First-principles data

* Ta(110) (clean surface), surface Ta atom (bonded to 2 H and 10 Ta, and to 2 C of the adsorbate; 0.2 Å above the adsorbate-free surface's top heavy atom) beside reacted MgCp2 (split into C10H8Mg (on Ta) and 2 × H (on Ta)), coverage 0.81 per nm²: PBEsol ΔSCF on r²SCAN+rVV10 geometries (remark: its lab check passed, but had no case like this; other products may be lower) Ta 4f7/2 binding energy (referenced to the Fermi level, calibrated to one measured line) 22.33 eV, Ta 4f7/2 relative binding energy (substrate line set to zero) 0.77 eV
* bare θ-TaN(0001), ending in Ta, surface Ta atom (bonded to 3 N, and to O of the adsorbate; level with the adsorbate-free surface's top heavy atom) beside reacted EtOH (split into C2H5O (on Ta) and H (on Ta)), coverage 1.12 per nm²: RPBE ΔSCF on r²SCAN+rVV10 geometries (remark: its lab check passed, but had no case like this; the surface is metastable, as it has a lower form; its calibration, in a metal, may not carry over; other products may be lower) Ta 4f7/2 binding energy (referenced to the Fermi level, calibrated to one measured line) 22.86 eV